Computed values

hybrid DFT (HSE06) run on MoO6W, nanosheet finished: CBM effective mass = 0.54 m₀
DFT (r2SCAN) run on orthorhombic AuNiSn8 (No. 21), (001) in-plane biaxial strain of -3%, no out-of-plane cell relaxation finished: mean NN distance = 2.691 Å, minimum distance from Sn to its nearest neighbors = 2.655 Å, maximum first-shell bond length around tin = 3.259 Å
DFT (PBEsol) run on tetragonal Ag2Bi2CuFeO8 (No. 81) (remark: doubtful: the cell is unstable against strain in DFT) finished: elastic tensor component C11 = 121.5 GPa, elastic tensor component C12 = 61.07 GPa, elastic tensor component C13 = 29.84 GPa, elastic tensor component C33 = 32.15 GPa, elastic tensor component C44 = -98.42 GPa
DFT (r2SCAN) run on monoclinic O8P2PbZr (No. 12) finished: ΔEf = -2.71 eV per atom
MS-B86bl run on orthorhombic Ni3Pt5 (No. 65), magnetic moments reversed on every other (100) plane (remark: doubtful: it includes the strain energy of another functional's geometry) finished: ΔE relative to the ferromagnetic (FM) start = 25.27 meV per Ni atom
vdW-DF2 run on orthorhombic AlMg6Zn (No. 65), ordered P4/mmm structure finished: density of electronic states g(E) within roughly 0.4 eV on either side of the Fermi level = 0.397 states/eV per atom
DFT (PBEsol) run on GdScCu4 (Pnnm) finished: total magnetic moment per atom = 1.20 μB per atom
DFT (PBEsol) run on trigonal Cu3Ni2Pd4Sn3 (No. 156), lattice fixed to that of Ni2Ag4Cu3Sn3 finished: density of electronic states g(E) within roughly 0.4 eV on either side of the Fermi level = 0.554 states/eV per atom